W2C (P-31m, trigonal), interstitial sodium diffusion; DFT (r2SCAN); QB(Na, TS) from Bader charge analysis 0.68 e; transition-state sodium magnetic moment 0 μ_B; relaxation volume at the saddle point 15.3 Å3; minimum Na-W distance at the transition state 2.29 Å; minimum Na-C distance at the transition state 2.42 Å
MgO (Fm-3m), Na on Mg's site next to Sc on Mg's site, charge 0, atom: Na with 6 O at 2.19 to 2.24 Å, part of the defect; DFT (r2SCAN); ground-state Bader charge of Na 0.82 e